Computed values

With LDA, we obtain for TiNbFe4 [P63mc] a net spin moment of 0.15 μ_B/atom.

Calculations on W [Im-3m] with SevenNet-l3i5 (machine-learned potential) yield a bulk modulus B0 of 322 GPa. When W (Im-3m) is measured, the bulk modulus is 312 GPa.